Simulation summary

The (100) surface of SrCu2As2 (I4/mmm) (8.3 Å film) was studied in PBEsol, where its density of states within about 0.2 eV of the Fermi energy equals 0.289 states/eV per atom.